First-principles data

When Au5Al6O12 (P2/m) is calculated with r2SCAN meta-GGA, the formation energy is -2.17 eV per atom. We ran r2SCAN+rVV10 on W3TeF16 (P-1, triclinic) (spin-restricted) and found that its formation energy is -2.69 eV per atom. When the lead zirconium oxide Pb3Zr12O10 (Fm-3m, cubic) is calculated with r2SCAN meta-GGA, the formation energy is -2.28 eV per atom. We ran r2SCAN meta-GGA on MgCr2O7 (Pa-3) and found that its formation energy is -2.03 eV per atom. We ran HSE06+D3 on NaLiCdSnS4 (Pc, monoclinic) and found that its formation energy is -0.95 eV per atom. When Ca6BiGe8O24 (C2) is calculated with HSE06 hybrid DFT, the formation energy is -2.12 eV per atom. We ran r2SCAN meta-GGA on the zirconium tantalum gallium carbide Zr3Ta2Ga3C (P4/mmm, tetragonal) and found that its formation energy is -0.43 eV per atom. We ran r2SCAN+rVV10 on MgIn4ON4 (Imm2, orthorhombic) and found that its formation energy is -0.64 eV per atom. When KCuP2S6 (I4/mcm, tetragonal) (spin-restricted) is calculated with r2SCAN meta-GGA, the formation energy is -0.47 eV per atom. When TaPd3H (I4mm) is calculated with r2SCAN meta-GGA, the formation energy is -0.24 eV per atom. We ran r2SCAN meta-GGA on intermetallic Pd3Au7 (C2/m, monoclinic) and found that its formation energy is -0.08 eV per atom. We ran r2SCAN meta-GGA on the lanthanum zinc oxide La2ZnO2 (I4/mmm, tetragonal) and found that its formation energy is -2.49 eV per atom. We ran HSE06+D3 on chalcopyrite MgSnAs2 and found that its formation energy is -0.35 eV per atom. We ran r2SCAN meta-GGA on intermetallic Zr2Rh3Ir3Au4 (P-3m1, trigonal) and found that its formation energy is -0.49 eV per atom. When the barium palladium selenide BaPdSe (P213, cubic) is calculated with r2SCAN meta-GGA, the formation energy is -1.30 eV per atom. When intermetallic Sr2IrGa (Amm2, orthorhombic) is calculated with r2SCAN meta-GGA, the formation energy is -0.45 eV per atom.